Si(001)-(2×1):H surface, apart from the reacting sites, reaction SiCl4(g) → SiCl3* + Cl* (dissociative adsorption) at neighbouring atoms of two dimers in one row (bare Si and bare Si), periodic surface cell, 2.36 nm²
functional: r2SCAN+rVV10
transition-state interatomic distance of the Si–Si bond made in the reaction: 2.79 Å
d(Cl–Si) at the TS (bond formed): 3.49 Å
TS bond length of the Si–Cl bond that is cleaved: 2.07 Å
lower bound on ν_imag at the transition state: 208 cm^-1